[rev-vdW-DF2] elementary step Ta(CH3OH)(CH3O)4(NH2)(ad) → Ta(CH3O)4(NH2)(ad) + CH3OH(ad) on ε-TaN(10-11) terminated by N atoms (remark: this method missed its lab check): activation barrier from the adsorbed reactant = 0.30 eV